Computed values

uncovered (110) face of molybdenum, surface Mo atom (bonded to 10 Mo, and to 2 C of the adsorbate; 0.1 Å above the adsorbate-free surface's top heavy atom) beside intact adsorbed PhSH, 0.89 nm⁻² coverage by r2SCAN+rVV10 (remark: at best metastable, as a reacted form is lower) -> shortest bond length Mo-Mo 2.72 Å, longest bond length Mo-Mo 3.18 Å, shortest bond length Mo-C (to the adsorbate) 2.29 Å, longest bond length Mo-C (to the adsorbate) 2.60 Å